Simulation summary

1. GaPO2S2 (space group No. 1): HSE06 calculated minimum vertical gap between the valence and conduction bands 4.74 eV, calculated E_gap with SO coupling 4.31 eV
2. Ce2PdS4 (space group Fdd2): r2SCAN max. atomic-sphere spin moment ms 0.18 μB, avg. spin splitting (VBM − 1 eV to VBM) 0.006 eV, splitting between spin-up and spin-down bands averaged over the bottom 1 eV of empty states 0.008 eV, energy difference E_non-AM − EAM between the most stable non-altermagnetic and altermagnetic orders 0.0 meV per magnetic atom
3. LaPt2In2 (space group No. 11): r2SCAN formation energy -0.94 eV per atom
4. Ta5NbC4 (space group No. 12): r2SCAN avg. Bader charge (Ta) 1.23 e, avg. Bader charge (Nb) 1.82 e, avg. Bader charge (C) -1.99 e
5. Pd3Pt3In (space group No. 176): r2SCAN avg. Bader charge (Pd) 0.01 e, avg. Bader charge (Pt) -0.37 e, avg. Bader charge (In) 1.07 e
6. Sc3Ge5 (space group Fdd2): r2SCAN per-atom electron population of the occupied Sc(3d) states 2.0, mean energy of the filled scandium 3d states measured from the Fermi level -2.13 eV, per-atom electron population of the occupied Ge(4s) states 1.4, mean energy of the filled germanium 4s states measured from the Fermi level -8.97 eV, per-atom electron population of the occupied Ge(4p) states 2.9, mean energy of the filled germanium 4p states measured from the Fermi level -3.65 eV
7. OsC6N4H8Cl4 (space group No. 2): r²SCAN+rVV10 shifted to the HSE06 gap calculated excess of the optical onset over the energy gap 0.08 eV, photon energy at which the direct absorption coefficient reaches 10 μm⁻¹ 2.44 eV, direct-transition absorption coefficient α(589 nm) 0.00 per μm, theoretical maximum power conversion efficiency of a 0.5 μm thick solar cell from direct absorption 14.1 %
8. Ba2Mg4GaSi3 (space group No. 115): r2SCAN ε2^inter(0.5 eV) 20, ε2^inter(0.75 eV) 16, ε2^inter(1 eV) 15, ε2^inter(1.25 eV) 12, ε2^inter(1.5 eV) 8.9, ε2^inter(2 eV) 11
9. HfTa3Ga2 (space group No. 42): r2SCAN reflectance at a wavelength of 450 nm 51 %, reflectance at a wavelength of 550 nm 50 %, reflectance at a wavelength of 633 nm 52 %, reflectance at a wavelength of 650 nm 52 %
10. PbNi2F6 (space group No. 162): r²SCAN+U size of the spin moment per nickel atom with spin-orbit interaction included 1.75 μB
11. Ba2TiSe3S (space group No. 71): HSE06 calculated Eg 0.43 eV
12. Ir4Zn3Si (space group No. 139): r2SCAN NN Ir–Si separation 2.55 Å, NN Ir–Zn separation 2.55 Å